## M-phase (P21/c) HfO<sub>2</sub> (011) film with 8 layers of metal ions and vacuum on both sides, 3 HCl adsorbed on each surface per 37 Å² cell
one-shot HSE06 on r2SCAN+rVV10 orbitals and geometries results
remark: not checked against measurements; some molecules are loosely bound and turn easily; sensitive to the arrangement of H
ionisation energy change ΔIE from the bare film (bulk band-edge reference, two-face average): 2.41 eV

## slab model of the orthorhombic Pca21 ZrO<sub>2</sub> (111) surface (free-standing, 5 cation layers), polarization along c, H<sub>2</sub>O adsorbed on both sides, 5 per side per 46 Å² surface cell
one-shot HSE06 on r2SCAN+rVV10 orbitals and geometries results
remark: not checked against measurements; some molecules are loosely bound and turn easily; sensitive to the arrangement of H
ionisation energy change ΔIE from the bare film (bulk band-edge reference, two-face average): -0.99 eV